DFT results

According to PBEsol+DMFT, D019 WCo3 (space group P63/mmc) (-2% biaxial strain in the (0001) plane) has a largest persistent d-electron local moment in the paramagnet of 0.227 μ_B, a max. d-shell μ$_{inst}$ of 1.450 μ_B and a quasiparticle mass enhancement of 1.495.
At the HSE06 hybrid DFT level, orthorhombic CrMo$_{2}$Pt$_{6}$Zn$_{3}$ (space group #65) (remark: not the ground state) shows a V/N of 14.7 Å3/atom.
At the v2-sregTM level, tetragonal Ru$_{3}$ZnGa$_{2}$ (space group #123) shows a calculated bandgap energy of 0.00 eV.
At the HSE06 hybrid DFT level, BaCoIrO6 (space group P312) shows a ΔH$_{f}$ of -1.24 eV/atom.
At the r2SCAN meta-GGA level, tetragonal VWTaO$_{6}$ (space group #102) (remark: not the ground state) shows a calculated bandgap energy of 0.00 eV.
At the PET-OMat-S+D3(BJ) (machine-learned potential) level, rhombohedral MgVI$_{4}$ (space group #166) (+2.4% uniaxial strain along [11-20]) shows a V/N of 32.6 Å3/atom.
At the DFT (PBEsol) level, orthorhombic SrCaAu$_{2}$Zn (space group #44) (+1% uniaxial strain along [001]) shows a lowest zone-centre optic mode frequency (negative when imaginary) of 56.63 cm-1.
According to DFT-LDA, tetragonal HfTiMoAg (space group #99) (remark: doubtful: it includes the strain energy of another functional's geometry) has a ΔH$_{f}$ of -0.11 eV/atom.
According to r2SCAN meta-GGA, beta-TeO$_{3}$ has a static ε$_{r}$ of 12.6.
According to DFT-LDA, trigonal ZrMo$_{3}$S$_{5}$Te$_{3}$ (space group #156) has a near-Fermi-level density of states (DOS, window half-width ≈ 0.4 eV) of 0.309 states/eV per atom and a largest atomic spin magnetic moment of 0.004 μ_B.
When unstrained SnTe (rock salt, Fm-3m) is measured, the zone-centre TO phonon is 3.2 meV (4 K). At the DFT (PBEsol) level, cubic SnTe (-2.25% uniaxial strain along [001]) (remark: without LO-TO splitting) shows a highest optical phonon frequency at Γ of 58 cm-1.
At the DFT (PBEsol) level, trigonal NaPbIrH$_{6}$ (space group #156) shows a ΔH$_{f}$ of -0.15 eV/atom.
At the DFT (PBEsol) level, tetragonal TaGeSb (space group #129) shows a near-Fermi-level density of states (DOS, window half-width ≈ 0.2 eV) of 0.298 states/eV per atom, a G$_{H}$ of 89.15 GPa, a VRH Young's modulus of 220.8 GPa, an elastic constant C$_{11}$ of 222.0 GPa, an elastic constant C$_{12}$ of 100.7 GPa and an elastic constant C$_{13}$ of 83.56 GPa.
At the rVV10 level, ScBi3Se4Cl4 (space group Cm) shows a hole eff. mass (directional harmonic avg.) of 1.329 m_0, a G$_{H}$ of 13.07 GPa, a VRH Young's modulus of 33.52 GPa, a maximum zone-centre phonon frequency ω$_{max}$ of the modelled cell of 270.6 cm-1, an enthalpy of mixing ΔH$_{mix}$ from the P63mc end members BiSeCl and ScSeCl of -0.619 meV/atom and a VRH Poisson's ratio of 0.282.
According to MACE-MPA-0 (machine-learned potential), hexagonal Fe$_{3}$InSn$_{2}$ (space group #191) (remark: not the ground state) has an elastic constant C$_{44}$ of 40.94 GPa, a VRH Poisson's ratio of 0.290, an isotropic aggregate V$_{P}$ of 4.381 km/s, a transverse wave speed c$_{T}$ in a polycrystalline solid of 2.384 km/s and a Debye temperature Θ$_{D}$ from the average sound velocity of 301.7 K.
At the DFT-LDA level, tetragonal HfTiP (space group #129) shows a near-Fermi-level density of states (DOS, window half-width ≈ 0.4 eV) of 0.540 states/eV per atom.